{"formula": "a free-standing (001) film of 8 cation layers cut from polar orthorhombic (Pca21) HfO2", "case": "polar axis c, with 2 H2O taken up on each face and 1 × (H⁺ taken off on the positive face and H⁺ added on the negative face) per 26 Å² cell", "xc": "HSE06 on r²SCAN+rVV10 geometries", "remark": "not checked against measurements", "surface energy γ (mean of both faces, relative to the crystal and free H2O at 0 K) [J/m2]": -0.10, "relative energy ΔE taking the bulk m-phase (P21/c) and isolated H2O at 0 K as zero [meV per cation]": 52.8, "parent bulk phase energy with the monoclinic (P21/c) bulk set to zero [meV per cation]": 72.4}
{"formula": "a free-standing (211) film of 5 cation layers cut from antipolar orthorhombic (Pbca) Hf0.5Zr0.5O2", "case": "indexed on a 10.0 × 5.2 × 5.1 Å cell, Hf and Zr in alternate planes, with 8 H2O taken up on each face per 90 Å² cell", "xc": "PBEsol on r²SCAN+rVV10 geometries", "remark": "the same calculation in r2SCAN+rVV10 missed its lab check", "surface energy γ (mean of both faces, relative to the crystal and free H2O at 0 K) [J/m2]": -0.35, "average adsorption energy E_ads per H2O molecule, referenced to the clean slab (negative if favourable) [eV]": -1.122}